[Hf(C6H4O2)2(OH)2]2- in aqueous media, distorted octahedral, singlet, ligand bound by 4 phenolic O; ligand, in any protonation state: catecholate by B3LYP-D4/C-PCM with no outer waters -> O–H bond length for the most positively charged H 0.966 Å, zero-point energy (ZPE) 514.3 kJ mol⁻¹, Hf coordination number 6
Ti(H3SiO4)(H2O)5²⁺ (aq), octahedral, doublet, ligand bound by 1 O, protonated at O ×3; ligand, in any protonation state: silicate by B3LYP-D4/C-PCM with no outer waters -> O–H bond length for the most positively charged H 0.972 Å, zero-point energy (ZPE) 448.4 kJ mol⁻¹, Ti coordination number 6
[NiF4(H2O)2]⁻(aq), octahedral coordination, spin doublet by B3LYP-D4/C-PCM with no outer waters -> O–H bond length for the most positively charged H 0.972 Å, zero-point energy (ZPE) 149.0 kJ mol⁻¹, Ni coordination number 6
[NbO(C2H3O2)(OH)2(H2O)2] in water, distorted octahedral, singlet, ligand bound by 1 carboxyl O; ligand, in any protonation state: acetate by B3LYP-D4/C-PCM with no outer waters -> O–H bond length for the most positively charged H 0.971 Å, zero-point energy (ZPE) 339.2 kJ mol⁻¹, Nb coordination number 6
[Co(SO4)2(H2O)4]⁻(aq), octahedral, singlet, ligand bound by 2 sulfuryl O; ligand, in any protonation state: sulfate by B3LYP-D4/C-PCM with no outer waters -> O–H bond length for the most positively charged H 0.973 Å, zero-point energy (ZPE) 368.8 kJ mol⁻¹, Co coordination number 6
[Ag(C10H12N2O8)(H2O)]³⁻ anion in water, roughly trigonal bipyramidal, singlet, ligand bound by 2 amine N and 2 carboxyl O; ligand, in any protonation state: ethylenediaminetetraacetate by B3LYP-D4/C-PCM with no outer waters -> O–H bond length for the most positively charged H 0.992 Å, zero-point energy (ZPE) 680.7 kJ mol⁻¹, Ag coordination number 5
[WOF3(OH)(H2O)]⁻(aq), spin-1/2, in a distorted octahedral environment by B3LYP-D4/C-PCM with no outer waters -> O–H bond length for the most positively charged H 0.971 Å, zero-point energy (ZPE) 120.8 kJ mol⁻¹, W coordination number 6
aqueous [Sb(H2PO4)2(OH)(H2O)], seesaw, singlet, ligand bound by 2 phosphoryl O, protonated at phosphoryl O ×4; ligand, in any protonation state: phosphate by B3LYP-D4/C-PCM with no outer waters -> O–H bond length for the most positively charged H 0.974 Å, zero-point energy (ZPE) 300.9 kJ mol⁻¹, Sb coordination number 4
aqueous [Fe(C6H12NO4)(H2O)2]²⁺, distorted octahedral, sextet, ligand bound by 2 alcohol OH, 1 amine N and 1 carboxyl O, protonated at coordinated alcohol O ×2; ligand, in any protonation state: bicinate by B3LYP-D4/C-PCM with no outer waters -> O–H bond length for the most positively charged H 0.973 Å, zero-point energy (ZPE) 638.7 kJ mol⁻¹, Fe coordination number 6
aqueous [Co(C2HO4)(H2O)5]²⁺, octahedral, singlet, ligand bound by 1 carboxyl O, protonated at carboxyl O; ligand, in any protonation state: oxalate by B3LYP-D4/C-PCM with no outer waters -> O–H bond length for the most positively charged H 0.976 Å, zero-point energy (ZPE) 445.7 kJ mol⁻¹, Co coordination number 6
Hf(C2H4NO2)(C2H5NO2)(OH)(H2O)3²⁺ (aq), pentagonal bipyramidal, singlet, ligand bound by 1 amine N and 2 carboxyl O, protonated at amine N; ligand, in any protonation state: glycinate by B3LYP-D4/C-PCM with no outer waters -> O–H bond length for the most positively charged H 0.972 Å, zero-point energy (ZPE) 633.6 kJ mol⁻¹, Hf coordination number 7
aqueous [TiCl2(OH)(H2O)3], octahedral, doublet by B3LYP-D4/C-PCM with no outer waters -> O–H bond length for the most positively charged H 0.972 Å, zero-point energy (ZPE) 228.8 kJ mol⁻¹, Ti coordination number 6
aqueous [WO2(C6H5O3)(OH)2]⁻, distorted octahedral, singlet, ligand bound by 1 carbonyl O and 1 phenolic O; ligand, in any protonation state: maltolate by B3LYP-D4/C-PCM with no outer waters -> O–H bond length for the most positively charged H 0.969 Å, zero-point energy (ZPE) 352.5 kJ mol⁻¹, W coordination number 6
aqueous [Mo(C5H7O2)(H2O)4]²⁺, octahedral, quartet, ligand bound by 2 carbonyl O; ligand, in any protonation state: acetylacetonate by B3LYP-D4/C-PCM with no outer waters -> O–H bond length for the most positively charged H 0.974 Å, zero-point energy (ZPE) 555.2 kJ mol⁻¹, Mo coordination number 6